Simulation summary

CoPSe<sub>3</sub> [R-3, No. 148], at a pressure of 2 GPa / r²SCAN+rVV10 / relative change in volume ΔV/V<sub>0</sub>: -5.087 %
GaSb (gallium antimonide) [P4/mmm, No. 123], at a pressure of 1.5 GPa / PBEsol / relative change in volume ΔV/V<sub>0</sub>: -2.460 %
RuNiSi<sub>2</sub> [P4/mmm, No. 123], at a pressure of 6 GPa / PBEsol / relative change in volume ΔV/V<sub>0</sub>: -2.357 %
Mg<sub>2</sub>CaHgO<sub>4</sub> [R3m, No. 160], at a pressure of 10 GPa / PBE+D3(BJ) / relative change in volume ΔV/V<sub>0</sub>: -6.307 %
SnTiO<sub>3</sub> [Amm2, No. 38], at a pressure of 5 GPa / PBEsol / relative change in volume ΔV/V<sub>0</sub>: -4.011 %
Ti<sub>2</sub>Fe<sub>4</sub>SnC [P4/mmm, No. 123], at a pressure of 12 GPa / PBEsol / relative change in volume ΔV/V<sub>0</sub>: -4.576 %
ordered Cd<sub>0.2</sub>Zn<sub>0.8</sub>Te [I-4m2, No. 119], at a pressure of 4 GPa / PBEsol / relative change in volume ΔV/V<sub>0</sub>: -6.752 %
Al2PAs [P3m1], at 1.5 GPa / PBE / relative change in volume ΔV/V<sub>0</sub>: -1.914 %